Simulation summary

[PBEsol] a-SiO2 terminated by OH at an areal density of 4.1 nm⁻², band of the N-C stretch of CH2 bonded to C and N (mixed with the rock of CH3 bonded to C; C-C stretch of CH3 bonded to C; the 3rd highest in wavenumber of 3 such; one mode per cell) at the reacting site before the step O-H* + O-Hf(NEtMe)3* → (O)2Hf(NEtMe)2* + HNEtMe (earlier: Hf(NEtMe)4 binds at O-H and loses NEtMe as HNEtMe), 1.5 nm² per periodic cell (remark: one small patch, and a learned potential made the glass): mean length of the bonds involved in the stretch = 1.460 Å